First-principles data

Task: estimate the r²SCAN result for a (0001)-oriented surface of B82 Ni2In (spin polarisation off) (remark: perhaps lowered by a distortion).
Answer: γ_surf 1.4 J/m^2

Q: What does r2SCAN+rVV10 give for a (10-10)-oriented surface of Ga3AlSbAs3 (#156)?
A: The γ_surf is 0.7 J/m^2.

Q: What does r²SCAN give for a (1 1 0)-oriented surface of LiMgCuAl (#216)?
A: The γ_surf is 1.1 J/m^2.

Task: estimate the r2SCAN+rVV10 result for the (10-14) surface of LiSr3AlSb2Se2 (R3m) (remark: may be polar).
Answer: γ_surf 0.7 J/m^2

Task: estimate the r2SCAN+rVV10 result for a (3 2 1)-oriented surface of Sr2In2S3 (#199).
Answer: γ_surf 0.6 J/m^2

Q: What does r²SCAN give for the (111) surface of Sc2RuGa (Fm-3m)?
A: The γ_surf is 1.6 J/m^2.

Q: What does r²SCAN give for the (001) surface of ZnFeCr4O8 (F-43m)?
A: The γ_surf is 1.6 J/m^2.

Q: What does r2SCAN+rVV10 give for a (0 1 0)-oriented surface of SrSn2Se5 (#55)?
A: The γ_surf is 0.5 J/m^2.